When atomic H adsorbed on AlN(0001), with three F for every four top Al atoms (coverage of 1.00 × 10¹⁴ cm⁻²) is calculated with r2SCAN+rVV10 (remark: not checked against measurements; the slab has an unscreened polarization field; a bond of the surface opens), the E_slab+ads − E_slab − E_ads,free is -0.84 eV and the adsorption energy E_ads, with ½ E(H2) as the adsorbate reference is 1.50 eV. When the gas-phase DEA channel Sn(NCO)4 + e⁻ → Sn(NCO)3⁻ + NCO is calculated with B2GP-PLYP-D3(BJ)//ωB97X-D3(BJ) (remark: not checked against measurements), the thermodynamic energy threshold E_thr at 0 K is -0.77 eV. We ran HISS on the F_O defect in a-In-Ga-Zn-O with a cation ratio of In:Ga:Zn = 3:1:1 (oxygen site, original nearest neighbors: Ga 1.83 Å, In 2.07 Å, In 2.20 Å) (remark: a learned potential made the glass; not checked against measurements; one site in one model; includes a lasting rearrangement of the glass) and found that its charge-state transition level (−/+) under the CBM is -0.92 eV. We ran DFT-r2SCAN on an O atom (of a hydroxyl; neighbours Ga at 1.88 Å (which has 4 O), Zn at 2.10 Å (5 O), Zn at 2.23 Å (5 O); H at 0.973 Å; 0.97 Å from the defect) at interstitial H (charge +1; as a hydroxyl; nearest metals Ga at 2.4 Å, Zn at 2.5 Å, Zn at 2.7 Å, Zn at 2.8 Å and Ga at 2.9 Å) in amorphous InGaZnO4 (remark: not checked against measurements; a learned potential made the glass; includes a lasting rearrangement of the glass; without the cell's charged background, about 0.2 eV higher per unit of positive charge; with the core hole its sign may differ) and found that its initial-state O 1s core-level binding energy shift relative to the O average in the defect-free film is 1.05 eV and its defect-induced initial-state shift in the O 1s binding energy of the same atom is 1.78 eV. When interstitial F in amorphous In-Ga-Zn oxide (In:Ga:Zn = 2:3:1) (at a site where it rests at charge -1 as a fluoride ion, with F bonded to In at 2.09 Å, In at 2.23 Å, Fermi level at the conduction band minimum, against ½F2) is calculated with HSE06 (relaxed in HSE06) (remark: a learned potential made the glass; not checked against measurements; one site in one model), the formation energy of the defect in the -1 charge state is -3.50 eV. We ran HSE06 on r2SCAN+rVV10 geometries on polar orthorhombic Hf0.5Zr0.5O2 whose cation sites are 6.25% Y and 6.25% Ga, with 3.12% of the O sites vacant to compensate (zero stress, single Hf14Zr14Y2Ga2O62 SQS, lowest-energy unconstrained switching path found, 32 f.u. reversed) (remark: not checked against measurements) and found that its ΔEsw (switching barrier) is 37.8 meV per formula unit. We ran TASK on r2SCAN geometries on ZnO (space group P63mc) doped with 1.2×10²¹ cm⁻³ La (2.78% of the Zn sublattice) (neutral dopants on a regular lattice, r2SCAN cell of the dopant-free crystal, SOC off) (remark: not checked against measurements) and found that its Fermi level position above the CBM is 1.112 eV. When Ru(10-15) slab with a SiH adsorbate layer (supercell area of 1.35 nm²) is calculated with rev-vdW-DF2 (remark: a forced packing, past saturation), the work function at a coverage of 17.7 per nm² is 4.15 eV and the average net Bader charge on each adsorbate at 17.7 nm^-2 is 0.37 e.